DFT results

monoclinic Ga₂SSeTe [Cc] by r²SCAN+D3(BJ)-ATM => direction-averaged optical dielectric constant 6.073, isotropically averaged refractive index n(λ → ∞) 2.464
SnGe3Se8 [C2] by r²SCAN => direction-averaged optical dielectric constant 6.455, isotropically averaged refractive index n(λ → ∞) 2.541
orthorhombic FScSe [Cmcm] by GGA-PBEsol => direction-averaged optical dielectric constant 7.066, mean phonon thermal conductivity κph at a temperature of 300 K 3.600 W/(m·K), average κL at 300 K (isotopically pure) 3.629 W/(m·K), isotropically averaged refractive index n(λ → ∞) 2.658
orthorhombic Br₂ClRb₃ [Immm] by r²SCAN+D3(BJ)-ATM => direction-averaged optical dielectric constant 2.380, isotropically averaged refractive index n(λ → ∞) 1.543
tetragonal ordered Cs₀.₂₅K₀.₂₅Rb₀.₅AgTe [I4mm] by r²SCAN (remark: doubtful) => direction-averaged optical dielectric constant 5.885, isotropically averaged refractive index n(λ → ∞) 2.426
monoclinic ordered In₀.₅Ga₀.₅S₀.₅Te₀.₅ [Pm] by GGA-PBEsol (remark: doubtful) => direction-averaged optical dielectric constant 14.30, isotropically averaged refractive index n(λ → ∞) 3.782
rhombohedral AgBa₂Br₆Na [R3], under 2 GPa by r²SCAN+D3(BJ)-ATM (remark: doubtful) => direction-averaged optical dielectric constant 3.582, isotropically averaged refractive index n(λ → ∞) 1.893, optical anisotropy Δn (ne − no) -0.049
tetragonal ordered Ge₀.₅Si₂Sn₀.₅C₂ [I4̄] by GGA-PBEsol (remark: doubtful) => direction-averaged optical dielectric constant 10.45, mean phonon thermal conductivity κph at a temperature of 300 K 74.81 W/(m·K), basal-plane (⊥ c) lattice thermal conductivity at T = 300 K 74.86 W/(m·K), c-axis lattice thermal conductivity at 300 K 74.73 W/(m·K), average κL at 300 K (isotopically pure) 83.08 W/(m·K), isotropically averaged refractive index n(λ → ∞) 3.233
tetragonal Cs₂IN₃ [P4/mbm] by r²SCAN => direction-averaged optical dielectric constant 2.818, isotropically averaged refractive index n(λ → ∞) 1.679, optical anisotropy Δn (ne − no) -0.104
tetragonal CuGeS₄Tl [I4̄] by r²SCAN (remark: doubtful) => direction-averaged optical dielectric constant 9.251, isotropically averaged refractive index n(λ → ∞) 3.042
rhombohedral ordered In₀.₂Sc₀.₂Al₀.₆N [R3m], +2.4% strain applied along the [0001] axis by AK13 => direction-averaged optical dielectric constant 5.102, isotropically averaged refractive index n(λ → ∞) 2.259
cubic BaO₆SrTaTl [F4̄3m] by GGA-PBEsol => direction-averaged optical dielectric constant 5.122, isotropically averaged refractive index n(λ → ∞) 2.263, optical anisotropy Δn (ne − no) 0.000
cubic KNa₂P [Fm3̄m] by GGA-PBEsol (remark: doubtful) => direction-averaged optical dielectric constant 7.120, isotropically averaged refractive index n(λ → ∞) 2.668
SnO2 [I-4] by r²SCAN => direction-averaged optical dielectric constant 2.591, isotropically averaged refractive index n(λ → ∞) 1.610, optical anisotropy Δn (ne − no) -0.001 [observed: SnO2 (P42/mnm): refractive index = 2 (mean index); SnO2 (cassiterite, P42/mnm): size of the birefringence = 0.096 (at 589 nm, mean value, natural mineral); SnO2 (rutile, P42/mnm): electronic permittivity = 3.92 (low temperature)]
orthorhombic AsCa₄F₂P [Pmm2] by r²SCAN (remark: doubtful) => direction-averaged optical dielectric constant 5.647, isotropically averaged refractive index n(λ → ∞) 2.376
monoclinic Cl₂F₄Rb₂Ti [C2/m] by r²SCAN+D3(BJ) => direction-averaged optical dielectric constant 2.488, isotropically averaged refractive index n(λ → ∞) 1.577
SnSi5N8 [Pm] by GGA-PBEsol => direction-averaged optical dielectric constant 4.672, isotropically averaged refractive index n(λ → ∞) 2.161
monoclinic LiNa₂S₂Se₂V [P2] by r²SCAN+D3(BJ)-ATM => direction-averaged optical dielectric constant 2.755, isotropically averaged refractive index n(λ → ∞) 1.660
orthorhombic ordered Ba₀.₇₅Sr₀.₂₅O₂ [Imm2] by GGA-PBEsol => direction-averaged optical dielectric constant 3.068, isotropically averaged refractive index n(λ → ∞) 1.752
NaCdPO4 [I-4], +3% biaxial strain in the (100) plane, other dimensions held by HLE16 => direction-averaged optical dielectric constant 2.122, isotropically averaged refractive index n(λ → ∞) 1.457
BeZnSi2P4 [I-4] by r²SCAN => direction-averaged optical dielectric constant 9.128, isotropically averaged refractive index n(λ → ∞) 3.021
tetragonal BaCa₂O₅Si [P4̄2m] by LDA => direction-averaged optical dielectric constant 3.487, isotropically averaged refractive index n(λ → ∞) 1.867, optical anisotropy Δn (ne − no) 0.001
Ba2In2O5 [I-42m] by r²SCAN => direction-averaged optical dielectric constant 4.141, isotropically averaged refractive index n(λ → ∞) 2.035, optical anisotropy Δn (ne − no) -0.031
tetragonal ordered RbNaSe₀.₅Te₀.₅ [P4mm] by r²SCAN => direction-averaged optical dielectric constant 3.710, isotropically averaged refractive index n(λ → ∞) 1.926, optical anisotropy Δn (ne − no) -0.012